Within PBEsol, the (11-20) surface of InGa4P5 (space group R3m) (7.8 Å film) is found to have a specific surface energy of 0.77 J/m^2.

Within PBEsol, the (110) surface of PtNiCuAl3 (space group P4mm) (6.3 Å film) is found to have a specific surface energy of 1.34 J/m^2.

The (100) surface of Mg2Zn3O5 (space group C2/m) (3.4 Å film) was studied in MACE-MPA-0+D3(BJ) (machine-learned potential), where its specific surface energy equals 1.25 J/m^2.

The (001) surface of RuSbS (space group P2_1/c) (5.7 Å film) was studied in LDA (remark: doubtful: it includes the strain energy of another functional's geometry), where its specific surface energy equals 1.25 J/m^2.

Within rigid-ion Morse (force field), the (11-20) surface of 2H-CuScO2 (space group P63/mmc) (4.9 Å film) is found to have a specific surface energy of 1.21 J/m^2.

The (111) surface of Pt3Hg (space group Pm-3m) (4.6 Å film) was studied in PET-MAD-S 1.6 (machine-learned potential), where its specific surface energy equals 1.21 J/m^2.

The (100) surface of beta-Ga2O3 (space group C2/m) (11.9 Å film) was studied in PBEsol, where its specific surface energy equals 0.59 J/m^2.

The (001) surface of MoFe2B4 (space group Immm) (12.5 Å film) was studied in r2SCAN (remark: doubtful: it includes the strain energy of another functional's geometry), where its specific surface energy equals 2.05 J/m^2.

Experiment gives ZrO2 (tetragonal, P42/nmc) a mean surface energy of 0.9 J/m² (powder, nanostructure, surface enthalpy, nanocrystalline, area from XRD crystallite size, oxide melt solution calorimetry). The (100) surface of ZrO2 (space group P42/nmc) (7.2 Å film) was studied in MACE-MPA-0 (machine-learned potential), where its specific surface energy equals 0.81 J/m^2.

In the lab, Bi (phase not stated) shows a mean surface energy of 0.55 J/m² (523 K). Within PBEsol, the (0001) surface of alpha-Bi (7.8 Å film) is found to have a specific surface energy of 0.28 J/m^2.

The (001) surface of galena (PbS) (space group Fm-3m) (12.0 Å film) was studied in PBE, where its specific surface energy equals 0.13 J/m^2.

The (11-20) surface of NiCo2Ge2 (space group P3m1) (7.7 Å film) was studied in PET-OMat-S (machine-learned potential), where its specific surface energy equals 1.38 J/m^2.

The (10-10) surface of wurtzite ZnO (space group P6_3mc) (5.7 Å film) was studied in PBEsol+D3 (remark: doubtful: it includes the strain energy of another functional's geometry), where its specific surface energy equals 1.32 J/m^2.

Within MACE-MPA-0 (machine-learned potential), the (10-10) surface of WN (space group P6_3mc) (5.0 Å film) is found to have a specific surface energy of 1.64 J/m^2.

The (001) surface of IrPt4 (space group I4/m) (5.9 Å film) was studied in SevenNet-0 (machine-learned potential), where its specific surface energy equals 2.16 J/m^2.

The (0001) surface of Ti3Pb (space group P6_3/mmc) (7.1 Å film) was studied in r2SCAN, where its specific surface energy equals 1.58 J/m^2.

The (100) surface of AuPS4 (space group I-4) (16.4 Å film) was studied in PBE, where its specific surface energy equals -0.27 J/m^2.

The (001) surface of scheelite-type AgReO4 (11.6 Å film) was studied in PBEsol (remark: doubtful: it includes the strain energy of another functional's geometry), where its specific surface energy equals 0.33 J/m^2.

Within PET-OMAD-S (machine-learned potential), the (11-20) surface of ZnGeN2 (space group R3m) (9.7 Å film) is found to have a specific surface energy of 1.24 J/m^2.

The (11-20) surface of rhombohedral perovskite LaCoO3 (8.1 Å film) was studied in r2SCAN (remark: doubtful: it includes the strain energy of another functional's geometry), where its specific surface energy equals 1.49 J/m^2.

The (11-20) surface of CsNiCl3 (space group P6_3/mmc) (10.6 Å film) was studied in vdW-DF2 (remark: doubtful: it includes the strain energy of another functional's geometry), where its specific surface energy equals 0.38 J/m^2.

The (001) surface of distorted antiperovskite Ca3NAs (13.3 Å film) was studied in PBEsol, where its specific surface energy equals 0.86 J/m^2.

The (100) surface of HfVO4 (space group P21) (4.8 Å film) was studied in PBEsol+U (remark: doubtful: it includes the strain energy of another functional's geometry), where its specific surface energy equals 1.37 J/m^2.

Experimentally, Fe (phase not stated) has a mean surface energy of 2.1 J/m² (generally measured just below melting point). The (001) surface of Fe (space group Fd-3m) (7.7 Å film) was studied in MEAM (force field), where its specific surface energy equals 2.36 J/m^2.

The (100) surface of NaAuO2 (space group C2/m) (6.0 Å film) was studied in MACE-MPA-0 (machine-learned potential), where its specific surface energy equals 0.26 J/m^2.

Within WC, the (11-20) surface of GaAlAs2 (space group P3m1) (8.0 Å film) (remark: doubtful: it includes the strain energy of another functional's geometry) is found to have a specific surface energy of 0.69 J/m^2.

Within PBEsol, the (110) surface of TaTe4 (space group P4/mcc) (14.1 Å film) (remark: doubtful: it includes the strain energy of another functional's geometry) is found to have a specific surface energy of 0.28 J/m^2.

The (100) surface of MnP (space group Pnma) (10.3 Å film) was studied in PBEsol, where its specific surface energy equals 2.92 J/m^2.

Within r2SCAN, the (110) surface of RuNiAl2 (space group P4/mmm) (12.6 Å film) is found to have a specific surface energy of 2.15 J/m^2.

Within r²SCAN+rVV10, the (001) surface of rock-salt ZrN (space group Fm-3m) (6.8 Å film) (remark: doubtful: it includes the strain energy of another functional's geometry) is found to have a specific surface energy of 1.83 J/m^2.

The (100) surface of Ga4AlSb5 (space group Imm2) (4.3 Å film) was studied in revTPSS (remark: doubtful: it includes the strain energy of another functional's geometry), where its specific surface energy equals 0.43 J/m^2.

The (110) surface of half-Heusler LuAuSn (9.3 Å film) was studied in PET-MAD-S 1.6 (machine-learned potential), where its specific surface energy equals 1.36 J/m^2.